We ran HISS on V_N near the SiO2/Si3N4 interface (depth 3.1 Å from interface 1 into amorphous Si3N4, site bonded to 3 Si, E_F at VBM(a-Si3N4), relative to gas-phase N2 molecules) (remark: one site in one model; a nearby site is lower; a lower state of another sort isn't counted; not checked against measurements) and found that its formation energy of the defect with charge q = -2 is 12.11 eV.
When the reaction Zn* + F* + Sn(acac)2(g) → Zn(acac)* + SnF(acac)(g) at a top Zn atom (originally bonded to 4 F and 1 O) on fluorinated wurtzite ZnO(10-10), with 11.9 F per nm² (1.34 nm² cell) is calculated with r2SCAN+rVV10 (remark: not checked against measurements; the surface is metastable, as it has a lower form), the ligand-uptake reaction energy is -1.03 eV.
We ran rev-vdW-DF2 on CH2CH* on Al-terminated RuAl(100) (remark: this method missed its lab check) and found that its formation energy referenced to gas-phase CH4 and H2 is 2.18 eV.
We ran rev-vdW-DF2 on Rh(hfac)(CO)2 adsorbed on Rh(211) (hfac: hexafluoroacetylacetonate) (remark: this method missed its lab check) and found that its ΔE_ads (negative for stable adsorption) is -3.89 eV and its formation energy with Rh(s), CH4(g), H2O(g), HF(g) and H2(g) as reference species is 10.20 eV.
We ran CCSD(T)//PBE0-D3(BJ) on the gas-phase reaction GeH3(CF3) → GeH2 + CHF3 (remark: the same calculation in ωB97M-V missed its lab check) and found that its ΔH‡_298K for a single step is 250.4 kJ/mol.
When gaseous AsI3 (name: arsenic triiodide) is calculated with PBE0-D3(BJ)//ωB97X-D3(BJ), the IP_vert is 8.90 eV.
We ran RPBE//rev-vdW-DF2 on CH3C(C)CH2_ads on ruthenium (10-11) (remark: the same calculation in rev-vdW-DF2 missed its lab check) and found that its formation energy referenced to gas-phase CH4 and H2 is 3.80 eV.
When the MoO2Cl2 + clean bixbyite Y2O3(111) system (molecular adsorption, coverage 0.52 nm⁻²) is calculated with r2SCAN+rVV10 (remark: not checked against measurements; partly dissociated, with a bond stretched by over 18%; at best metastable, as a reacted form is lower in r2SCAN+rVV10), the binding energy to the surface (negative if bound) is -3.36 eV.
We ran r2SCAN ΔSCF on C_{Si}–O_{N} in β-Si3N4 (charge +1, on the N site with 3 Si at 1.73 Å, atom: C with 3 N at 1.38 to 1.40 Å, part of the defect) (remark: such values missed their lab check) and found that its C 1s BE shift due to initial-state effects, relative to the C-on-Si defect at q = 0 is 0.15 eV.
When TiO2 (anatase) with mixed substitutional and interstitial Sc doping (3 in place of Ti and 1 interstitial per 16 f.u.) (most stable configuration found, fully relaxed cell, P1 symmetry) is calculated with DFT-PBEsol (remark: not checked against measurements), the lowest zone-centre optical mode frequency (49-atom cell, LO–TO splitting neglected) is 60 cm⁻¹ and the Gamma-point frequency of the top optical branch (49-atom cell, nonanalytic term omitted) is 838 cm⁻¹.
When one calcium atom on free-standing graphene with a six-atom hole (one ring) whose 6 rim atoms each carry one hydrogen atom is calculated with RPBE on r2SCAN+rVV10 geometries (remark: the same calculation in r2SCAN+rVV10 missed its lab check), the binding energy at the global-minimum site with respect to the free atom, positive if bound is 0.55 eV, the transition-state energy for penetration relative to the free atom is 0.89 eV, the energy of the most strongly bound site measured from the adatom state on the pristine sheet is -0.19 eV and the energy at the through-sheet saddle point with respect to an adatom on the defect-free sheet is 1.24 eV.
We ran ωB97M-V//ωB97X-D3(BJ) on the gas-phase DI channel e⁻ + MoSCl2 → 2e⁻ + MoSCl⁺ + Cl (remark: not checked against measurements) and found that its 0 K thermochemical limit for the reaction is 12.37 eV.
We ran RPBE//r2SCAN+rVV10 on an inhibitor layer of benzenethiol (bound by PhSH → C6H5* + S* + ½ H2) on clean Mo(110) surface (supercell area of 1.54 nm²) (remark: r2SCAN+rVV10 missed its lab check on layers' densities and losses; the first product reacted further; this form may be reached only by further steps) and found that its differential reaction energy per molecule between coverages of 0 and 0.7 nm⁻² is -3.48 eV, its differential reaction energy per molecule between coverages of 0.7 and 1.3 nm⁻² is -3.37 eV, its differential reaction energy per molecule between coverages of 1.3 and 2 nm⁻² is -2.05 eV and its differential reaction energy per molecule between coverages of 2 and 2.6 nm⁻² is -1.10 eV.
We ran transition-state theory on ωB97M-V//r2SCAN+rVV10 on bis(cyclopentadienyl)dimethylhafnium adsorbed on a full inhibitor layer of aniline (bound by aniline + OH* → C6H6N* + H2O; 4.2 per nm²) on amorphous HfO2 with 6.7×10¹⁴ OH/cm² (surface cell area 1.19 nm², p = 10 Pa) (remark: not checked against measurements; one patch of a glass that a learned potential made; with estimated vibrations) and found that its lg θ_eq for molecular adsorption at 250 °C, with no reactions considered is -7.0.
We ran HSE06-D3(BJ)//r2SCAN+rVV10 on the etch step (*Ge)2(*GeH)SiH + HCl(g) → (*Ge)2SiHCl + *GeH2 (HCl breaking the Si-Ge dimer bond) on Si0.5Ge0.5(100) 2×1 with a single H bonded to each dimer atom (initial first coordination shell of one Si: H at 1.49 Å and Ge at 2.38, 2.39, 2.44 Å, in-plane cell area 1.22 nm²) (remark: r2SCAN+rVV10 missed its lab check on barriers; one random arrangement of the alloy) and found that its barrier height measured from the adsorbed state is 1.43 eV, its E_TS − E_separated reactants is 1.26 eV, its barrier height for the reverse reaction is 2.10 eV and its effective barrier, defined as the largest rise from any state to a later state is 1.43 eV.
We ran DD-r2SCAN on C_{O} in corundum (Al2O3) (lowest-energy configuration for each charge state) (remark: the supercell may bias an open shell's anisotropy; not checked against measurements) and found that its dE_f/dε for biaxial strain in the (001) plane, tension positive, q = 0 is -93 meV/%, its lowest slope of formation energy vs. tensile strain among defect orientations, uniaxial stress along [100], charge 0 is -46 meV/% and its strain derivative of the defect formation energy for uniaxial stress along [100] (tensile strain positive), charge state 0, maximum over defect orientations is -7 meV/%.